We ran r2SCAN meta-GGA on nickel stannate in R-3, No. 148 and found that its density is 6.75 g/cm³, its energy above competing phases is 62 meV/atom and its cohesive energy is 4.81 eV/atom.